Calculations on near-interfacial V_O defect with one Cl atom added, a-SiO$_2$ on a-InGaZnO$_4$, model #2 (a-InGaZnO$_4$ side of interface 1, d = 0.5 Å) with r²SCAN (remark: one site in one model; includes a wider rearrangement of the stack; a lower structure may be missing; not checked against measurements) yield an energy of reaction for passivation, atoms referenced to Cl$_2$ molecules, Fermi energy at midgap of a-InGaZnO$_4$ (negative = exothermic) of -1.85 eV and a reaction energy of passivation by HCl with release of 1/2 H$_2$, Fermi level at midgap of amorphous InGaZnO$_4$ (negative = exothermic) of -0.88 eV.
Calculations on V_O–Cl complex near the a-HfO$_2$/a-In$_2$O$_3$ interface (a-In$_2$O$_3$ side of interface 1, d = 1.3 Å) with HSE06 (remark: one site in one model; a nearby site is lower; a lower state of another sort isn't counted; a lower structure may be missing; not checked against measurements) yield an energy of reaction for passivation, atoms referenced to Cl$_2$ molecules, Fermi energy at midgap of a-In$_2$O$_3$ (negative = exothermic) of 1.25 eV and a reaction energy of passivation by HCl with release of 1/2 H$_2$, Fermi level at midgap of amorphous In$_2$O$_3$ (negative = exothermic) of 2.23 eV.
With HSE06, we obtain for the complex of Cl with a Si dangling bond (three Si neighbors) in the vicinity of the Si(001)/Al$_2$O$_3$ interface (0.9 Å beneath the top (001) surface of Si in contact with Al$_2$O$_3$, interface 1) (remark: one site in one model; the site was built around H, so may be tight; a lower structure may be missing; the passivant also bonds to other atoms; not checked against measurements) an energy of the passivation reaction with respect to free Cl$_2$ molecules, for a Fermi level at the center of the Si bandgap (negative values exothermic) of -1.22 eV and a reaction energy ΔE of defect + HCl → passivated defect + 1/2 H$_2$ (Fermi level at Si midgap, negative when exothermic) of -0.24 eV.